With r²SCAN+rVV10, we obtain for C₁₂H₁₄O₄S in P2₁ an electron density-of-states effective mass of 2.5 m_e, an effective density of states at the conduction band edge at 300 K of 1e+20 cm^-3, a spacing of the two lowest CBs of 0.22 eV, an effective hole mass of 25 m_e, a density-of-states mass md* for holes of 16 m_e and a hole effective density of states (Nv) at 300 K of 1.6e+21 cm^-3.

With r²SCAN+rVV10, we obtain for (ClF₂)(BF₄) in P2₁/c an unsigned quadrupole coupling constant (QCC) of Cl of 151 MHz and a max. NQR freq. (Cl) of 76.2 MHz.

With r²SCAN, we obtain for Ba₂MnSe₂F₂ in P4̄m2 a net magnetic moment μ of 0.00 μ_B/atom.

With r²SCAN, we obtain for TaNb2 in I4/mmm a Ta 5d PDOS at EF (states/eV/Ta atom) of 1.10 and a Nb 4d PDOS at EF (states/eV/Nb atom) of 1.12.

With r²SCAN, we obtain for AgGa5 in Cmmm a Bader partial charge averaged over Ag sites of -0.22 e and a Bader partial charge averaged over Ga sites of 0.04 e.

With r²SCAN, we obtain for Cs₂RhU₃O₁₂ in R3̄m a Bader partial charge averaged over Cs sites of 0.92 e, a Bader partial charge averaged over Rh sites of 1.78 e, a Bader partial charge averaged over U sites of 3.02 e and a Bader partial charge averaged over O sites of -1.06 e.

With r²SCAN+rVV10, we obtain for Ag₂GaTe₃ in Cc a plasma frequency of 2.43 eV, a root-mean-square Fermi velocity of 3.80 ×10⁵ m/s, a ρλ of 34.3 ×10⁻¹⁶ Ω m², a ħω_p,min of 2.08 eV, a max. plasma freq. of 2.79 eV and a resistivity–mean free path product along the best axis of 25.2 ×10⁻¹⁶ Ω m².

With r²SCAN, we obtain for CsKTcO₄ in P2₁/m a Tc–O nearest-neighbor distance of 1.76 Å, a K–O nearest-neighbor distance of 2.69 Å and a Cs–O nearest-neighbor distance of 3.04 Å.

With r²SCAN, we obtain for Na₅SnP₃ in P2₁/c an incompressibility of 32 GPa.

With r²SCAN+rVV10, we obtain for MnP₂S₆ in R3 a hole effective density of states (Nv) at 300 K of 2.5e+20 cm^-3, a splitting between the top valence band and the next same-spin band of 0.16 eV and an absolute energy difference between the majority- and minority-spin VBMs of 0.02 eV.

With r²SCAN, we obtain for CsNa₃U₄Mo₂O₂₀ in P1̄ an electric field gradient Vzz at Cs of -12.1 ×10²¹ V/m², a cesium electric field gradient (EFG) asymmetry parameter of 0.41, an unsigned quadrupole coupling constant (QCC) of Cs of 1.00 MHz, a max. NQR freq. (Cs) of 0.211 MHz, an electric field gradient Vzz at Mo of -9.03 ×10²¹ V/m² and a molybdenum electric field gradient (EFG) asymmetry parameter of 0.96.

With r²SCAN+U+rVV10, we obtain for RbMgMnBr5 in C2/c a Mn–Br nearest-neighbor distance of 2.50 Å, a Mg–Br nearest-neighbor distance of 2.57 Å and a Rb–Br nearest-neighbor distance of 3.33 Å.